Crystal	Space group	Theory	ε′(633 nm)	Imaginary dielectric function ε_2(633 nm)
Ca₃Mg₃In₂	P6̄2m	r2SCAN	-14	9.3